First-principles data

Q: What does HSE06 give for an N atom (bonded to 1 H at 1.02 Å and 2 Si at 1.69 to 1.80 Å; 5.2 Å into the amorphous Si3N4 from the interface at the metal face (0001) of Al0.25Ga0.75N) in a stack of Al0.25Ga0.75N with Si3N4 films on its polar faces (remark: one small model of the interface)?
A: The N IAO charge (ground state) is -1.01 e.

Q: What does HSE06 give for an added N atom (bonded to 3 Si at 1.81 to 1.82 Å; 4.2 Å into the Si from the interface) at N on Si's site with added H (charge 0; 3.5 Å into the Si from the interface) in a stack of SiO2 on Si(001) (remark: one small model of the interface)?
A: The N IAO charge (ground state) is -0.97 e.

Task: estimate the HSE06 result for an N atom (bonded to 4 Si at 1.79 to 1.97 Å; 1.9 Å into the amorphous Si3N4 from the interface) in a stack of Si3N4 film on the Si(001) substrate (remark: one small model of the interface).
Answer: N IAO charge (ground state) -0.98 e

Task: estimate the HSE06 result for an added N atom (bonded to 1 H at 1.01 Å and 2 Si at 1.69 to 1.70 Å; 5.9 Å into the amorphous SiO2 from the interface) at an O vacancy with added NH (charge 0; 6.3 Å into the amorphous SiO2 from the interface) in a stack of amorphous SiO2 on amorphous InGaZnO4 (model 2) (remark: one small model of the interface).
Answer: N IAO charge (ground state) -1.10 e

Q: What does HSE06 give for an N atom (bonded to 1 Al at 1.86 Å and 3 Ga at 1.96 to 1.99 Å; 2.4 Å from the defect's centre; 4.1 Å into the Al0.25Ga0.75N from the interface at the N face (000-1) of GaN) at interstitial H (charge -1; 5.4 Å into the Al0.25Ga0.75N from the interface at the N face (000-1) of GaN) in a stack of pseudomorphic Al0.25Ga0.75N layer on a GaN(0001) substrate (remark: one small model of the interface; the alloy is an ordered stand-in)?
A: The N IAO charge (ground state) is -0.91 e.

Task: estimate the HSE06 result for an N atom (bonded to 3 Si at 1.72 to 1.91 Å; 1.9 Å from the defect's centre; 5.0 Å into the amorphous Si3N4 from the interface) at a Si dangling bond (backed by three N) (charge -1; 6.9 Å into the amorphous Si3N4 from the interface) in a stack of Si3N4 capped with SiO2 (remark: one small model of the interface).
Answer: N IAO charge (ground state) -1.10 e

Task: estimate the HSE06 result for an N atom (bonded to 4 Ga at 1.92 to 1.96 Å; 1.6 Å into the GaN from the interface at the Ga face (0001) of GaN) in a stack of GaN(0001) with an overlayer of HfO2 (remark: one small model of the interface).
Answer: N IAO charge (ground state) -0.87 e

Q: What does HSE06 give for an N atom (bonded to 3 Ge at 1.84 to 1.89 Å; 0.7 Å into the amorphous GeO2 from the interface) in a stack of (001) germanium with a nitrided GeO2 dielectric (remark: one small model of the interface)?
A: The N IAO charge (ground state) is -0.96 e.